crystal, system, functional, remark, initial-state Zn 1s binding-energy shift (relative to its element's mean in the defect-free film) [eV], initial-state Zn 1s binding-energy shift (relative to the same atom without the defect) [eV]
amorphous InZnO_x (In/Zn = 1/5), "Zn atom (bonded to 4 O; 3.89 Å from the defect) at an O vacancy holding one H (charge +1; as H on metal; the missing O was bonded to 4 Zn; nearest metals Zn at 1.9 Å, Zn at 2.0 Å, Zn at 2.2 Å, Zn at 2.3 Å and Zn at 2.7 Å)", r2SCAN meta-GGA, "not checked against measurements; a learned potential made the glass; without the cell's charged background, about 0.2 eV higher per unit of positive charge; with the core hole its sign may differ", 0.39, -0.08
amorphous InZnO_x (In/Zn = 2/1), "Zn atom (bonded to 4 O; 3.20 Å from the defect) at interstitial H (charge +1; as a hydroxyl; nearest metals In at 2.6 Å, Zn at 2.6 Å, In at 2.7 Å, In at 2.7 Å and In at 3.0 Å)", r2SCAN meta-GGA, "not checked against measurements; a learned potential made the glass; includes a lasting rearrangement of the glass; without the cell's charged background, about 0.2 eV higher per unit of positive charge; with the core hole its sign may differ", 0.05, 0.15
a-InGaZnO (In:Ga:Zn = 5:1:6), "Zn atom (bonded to 4 O; 2.19 Å from the defect) at an O vacancy holding one H (charge +1; as H on metal; the missing O was bonded to 4 Zn; nearest metals Zn at 1.9 Å, Zn at 1.9 Å, Zn at 1.9 Å, Zn at 2.2 Å and Ga at 3.4 Å)", r2SCAN meta-GGA, "not checked against measurements; a learned potential made the glass; without the cell's charged background, about 0.2 eV higher per unit of positive charge; with the core hole its sign may differ", 0.20, 0.51
amorphous GaZnO_x (Ga/Zn = 2/1), "Zn atom (bonded to 4 O; 3.09 Å from the defect) at interstitial H (charge +1; as a hydroxyl; nearest metals Ga at 2.3 Å, Zn at 2.6 Å, Zn at 2.6 Å, Ga at 3.1 Å and Zn at 3.1 Å)", r2SCAN meta-GGA, "not checked against measurements; a learned potential made the glass; without the cell's charged background, about 0.2 eV higher per unit of positive charge; with the core hole its sign may differ", -0.36, -0.02